DFT results

compound & symmetry & functional & span between the two doping limits [eV] \\
\hline
luzonite Ga3AlAs4 & P-43m & derived from HSE06, and from the study of doping limits (r2SCAN+rVV10, against HSE06's band edges) & 2.48 \\
AgCdGaTe$_3$ & Cc & derived from HSE06, and from the study of doping limits (r2SCAN+rVV10, against HSE06's band edges) & 0.66 \\
Sr$_3$PtSb$_2$ & Pnma & derived from HSE06, and from the study of doping limits (r2SCAN+rVV10, against HSE06's band edges) & 1.89 \\
Hg$_2$CdSe$_2$S & P3m1 & derived from HSE06, and from the study of doping limits (r2SCAN+rVV10, against HSE06's band edges) & 1.24 \\
chalcopyrite LiGaTe2 & I-42d & derived from HSE06, and from the study of doping limits (r2SCAN, against HSE06's band edges) & 1.49 \\
CdSbP & C2 & derived from HSE06, and from the study of doping limits (r2SCAN+rVV10, against HSE06's band edges) & 1.12 \\
SmScO$_3$ & Pnma & derived from HSE06, and from the study of doping limits (r2SCAN, against HSE06's band edges) & 4.91 \\
ordered In$_{0.875}$Al$_{0.125}$As & F-43m & derived from HSE06, and from the study of doping limits (r2SCAN+rVV10, against HSE06's band edges) & 2.10 \\
Zn2InSbO6 & R3 & derived from HSE06, and from the study of doping limits (r2SCAN, against HSE06's band edges) & 1.39 \\
ordered CdTe$_{0.2}$Se$_{0.8}$ & P3m1 & derived from HSE06, and from the study of doping limits (r2SCAN+rVV10, against HSE06's band edges) & 2.16 \\
NaSi$_2$N$_3$ & Cmc2$_1$ & derived from HSE06, and from the study of doping limits (r2SCAN+rVV10, against HSE06's band edges) & 4.53 \\
MgInGaTe$_4$ & I-4 & derived from HSE06, and from the study of doping limits (r2SCAN, against HSE06's band edges) & 0.76 \\
pyrite-type PtP$_2$ & Pa-3 & derived from HSE06, and from the study of doping limits (r2SCAN, against HSE06's band edges) & 3.55 \\
CaTm2Te4 & P2/m & derived from HSE06, and from the study of doping limits (r2SCAN+rVV10, against HSE06's band edges) & 1.45 \\
Ba$_5$OS$_4$ & I4 & derived from HSE06, and from the study of doping limits (r2SCAN, against HSE06's band edges) & 2.94 \\
In$_2$Ga$_4$O$_9$ & P-3c1 & derived from HSE06, and from the study of doping limits (r2SCAN, against HSE06's band edges) & 3.26 \\
Mg$_2$HgSe$_3$ & Cc & derived from HSE06, and from the study of doping limits (r2SCAN+rVV10, against HSE06's band edges) & 1.95 \\
Cu$_2$In$_2$TeS$_3$ & C2 & derived from HSE06, and from the study of doping limits (r2SCAN+rVV10, against HSE06's band edges) & 1.31 \\
CuGa3P2Se2 & P-4m2 & derived from HSE06, and from the study of doping limits (r2SCAN, against HSE06's band edges) & 0.91 \\
SrCeN$_2$ & R-3m & derived from HSE06, and from the study of doping limits (r2SCAN, against HSE06's band edges) & 1.10 \\
InGaAsP & R3m & derived from HSE06, and from the study of doping limits (r2SCAN, against HSE06's band edges) & 2.09 \\
ordered Cd$_{0.5}$Zn$_{0.5}$Te & I-42d & derived from HSE06, and from the study of doping limits (r2SCAN, against HSE06's band edges) & 2.27 \\
Sr2HfO4 & Pbam & derived from HSE06, and from the study of doping limits (r2SCAN, against HSE06's band edges) & 3.98 \\
ZnAl2Te4 & I-4 & derived from HSE06, and from the study of doping limits (r2SCAN+rVV10, against HSE06's band edges) & 1.37 \\
AgGe2Te3 & P-1 & derived from HSE06, and from the study of doping limits (r2SCAN+rVV10, against HSE06's band edges) & 0.08 \\
Lu2MoO6 & C2/c & derived from HSE06, and from the study of doping limits (r2SCAN, against HSE06's band edges) & 1.85 \\
Ba$_2$GeAs$_2$ & P2$_1$/c & derived from HSE06, and from the study of doping limits (r2SCAN, against HSE06's band edges) & 1.86 \\
CdBe$_4$Te$_5$ & I-4m2 & derived from HSE06, and from the study of doping limits (r2SCAN+rVV10, against HSE06's band edges) & 2.33 \\
TlGaTe2 & I4/mcm & derived from HSE06, and from the study of doping limits (r2SCAN+rVV10, against HSE06's band edges) & 1.55 \\
TbScS$_3$ & Pnma & derived from HSE06, and from the study of doping limits (r2SCAN, against HSE06's band edges) & 2.80 \\
NaAg$_3$TiSe$_4$ & P-43m & derived from HSE06, and from the study of doping limits (r2SCAN+rVV10, against HSE06's band edges) & 1.25 \\
ZnIn2SnP4 & I-4 & derived from HSE06, and from the study of doping limits (r2SCAN, against HSE06's band edges) & 0.99 \\